DFT results

Crystal	Case	Method	Remark	Decadic logarithm of the 25 °C gas pressure in bars	Decadic logarithm of the 100 °C gas pressure in bars	Decadic logarithm of the 400 °C gas pressure in bars
excess oxygen atom in a-TiSi	mean over cells, most stable site half filled in equilibrium with ideal triplet O2 gas	RPBE on rescaled r2SCAN geometries	not checked against measurements; a site's energy may be too low, if the glass itself settled; a most stable site has a host atom moved to another place, and a lower one may have been missed; a learned potential made the glass	-103.4	-80.7	-40.6
excess oxygen atom in a-W36Si14N50	mean over cells, most stable site half filled in equilibrium with ideal triplet O2 gas	RPBE on rescaled r2SCAN geometries	not checked against measurements; a learned potential made the glass	-105.6	-82.4	-41.5
excess oxygen atom in a-WN	mean over cells, most stable site half filled in equilibrium with ideal triplet O2 gas	PBEsol on rescaled r2SCAN geometries	not checked against measurements; the glass itself settled at a site, which makes this unsure; a learned potential made the glass	-73.0	-56.3	-26.9
excess oxygen atom in a-Ru50Ta50	mean over cells, most stable site half filled in equilibrium with ideal triplet O2 gas	r2SCAN	not checked against measurements; a learned potential made the glass	-106.4	-83.1	-41.9
excess oxygen atom in a-Ta36Si14N50	mean over cells, most stable site half filled in equilibrium with ideal triplet O2 gas	PBEsol on rescaled r2SCAN geometries	not checked against measurements; the glass itself settled at a site, which makes this unsure; a cell of the glass isn't fully settled; a learned potential made the glass	-128.4	-100.7	-51.6
excess nitrogen atom in a-Ta4N5	averaged over cells, 50% occupancy of the most stable site in equilibrium with ideal N2 gas	RPBE on rescaled r2SCAN geometries	not checked against measurements; the glass itself settled at a site, which makes this unsure; a most stable site has a host atom moved to another place, and a lower one may have been missed; a learned potential made the glass	-31.6	-23.4	-8.9
excess fluorine atom in a-Ti35Al15N50	averaged over cells, 50% occupancy of the most stable site in equilibrium with ideal F2 gas	RPBE on rescaled r2SCAN geometries	not checked against measurements; a most stable site has a host atom moved to another place, and a lower one may have been missed; a learned potential made the glass	-135.5	-106.5	-55.2